Calculated properties

Calculations on a single W adatom on Cu(111) with Au in a quarter of its top layer with r2SCAN+rVV10 (remark: the added element's arrangement is assumed) yield a d<sub>min</sub>(adatom–Cu) at the lowest-energy adsorption site of 2.42 Å, a height above the topmost atom of the clean surface at the most stable adsorption site of 1.68 Å, a QTAIM (Bader) charge at the minimum-energy site of 0.44 e and a magnitude of the adatom's Hirshfeld magnetic moment (spin only) at the lowest-energy site of 3.57 μ_B.